Formula	System	Theory	Remark	⁶⁷Zn NQCC (C_Q) [MHz]
a-InGaZnO4 (cooling rate 3 K/ps)	Zn atom (bonded to 4 O; 2.44 Å from the defect) at interstitial H (charge +1; as a hydroxyl; nearest metals Zn at 2.4 Å, In at 2.7 Å, Zn at 2.9 Å, Ga at 3.0 Å and Zn at 3.0 Å)	HSE06 on r²SCAN geometries	such values missed their lab check; a learned potential made the glass; includes a lasting rearrangement of the glass; the sign means little, as η is near 1	-7.7